Calculated properties

[r²SCAN] In2Ga3As3Sb2 (P1): cell length a = 4.264 angstrom, cell length b = 4.264 angstrom, unit cell dimension c = 17.69 angstrom
[PBEsol] Zr8C3N5 (P1): cell length a = 3.251 angstrom, cell length b = 5.634 angstrom, unit cell dimension c = 11.26 angstrom
[PBEsol] ordered Zr0.75Ti1.25N (Amm2): cell length a = 6.219 angstrom, cell length b = 6.947 angstrom, unit cell dimension c = 7.450 angstrom
[PBEsol] TiNiSi2 (Pmmm), point defect Nb_Ti, substitution level 1/8: cell length a = 3.500 angstrom, cell length b = 3.773 angstrom, unit cell dimension c = 3.792 angstrom, mean dopant-site bond length (CN = 12) = 2.662 angstrom, relative change in volume per atom = 0.729 %
[PBEsol] A15 Mo3Al (Pm-3n): cell length a = 4.923 angstrom [experiment: a = 4.95 Å (A15)]
[PBEsol] GaAlO3 (R-3), point defect Co_Ga, substitution level 1/8: cell length a = 4.884 angstrom, unit cell dimension c = 13.26 angstrom, mean dopant-site bond length (CN = 6) = 2.020 angstrom, relative change in volume per atom = 0.086 %
[PBE] ordered Cd0.25Zn0.75O (P-4m2): cell length a = 3.347 angstrom, unit cell dimension c = 9.593 angstrom
[r²SCAN] HfZrTiN3 (P3m1), point defect Sc_Zr, 25% Sc-doped: cell length a = 3.157 angstrom, unit cell dimension c = 7.661 angstrom, mean dopant-site bond length (CN = 6) = 2.252 angstrom, relative change in volume per atom = -0.598 %